DLPNO-CCSD(T)/CBS//B3LYP-D4 plus ωB97M-V/SMD solvation gives the aqueous reaction with reactants HCl and GeF₃(NH₂) and products NH₃ and GeF₃Cl (purely implicit solvation in pure water, undissociated molecules at 1 M) (remark: checked against only a few measurements) a reaction Gibbs energy Δ_rG at 25 °C of -9.7 kJ mol⁻¹.
LC-ωPBE-D3(BJ)/SMD//B3LYP-D4 gives the aqueous reaction with reactants Si(OH)(NH₂)₂(OSiH₃) and H₂O₂ and products Si(OH)(NH₂)₂(OOH) and SiH₃(OH) (purely implicit solvation in pure water, undissociated molecules at 1 M) (remark: checked against only a few measurements) a reaction Gibbs energy Δ_rG at 25 °C of 28.0 kJ mol⁻¹.
r2SCAN-D4/SMD//B3LYP-D4 predicts that the aqueous reaction with reactants CH₃C(O)OOH and Ge(GeH₃)₂(OGeH₃)₂ and products CH₃COOH and Ge(GeH₃)(OGeH₃)₃ (purely implicit solvation in pure water, undissociated molecules at 1 M) (remark: checked against only a few measurements) has a reaction Gibbs energy Δ_rG at 25 °C of -365.3 kJ mol⁻¹.